First-principles data

formula, space group, case, theory, result
hexagonal Rh6SrAs4, P-6m2, -, HSE, average DOS within approximately ±0.4 eV of the Fermi level 0.353 states/eV per atom
triclinic magnesium titanate, P-1, "(010) face, film 9.7 angstroms in thickness", PBEsol+U, ionisation energy 7.13 eV